DFT results

[DFT (LDA)] rhombohedral AlInSb2 [R3m], lead atom occupying an indium lattice site, 1 in 7 (remark: doubtful: it includes the strain energy of another functional's geometry): substitution energy = 0.81 eV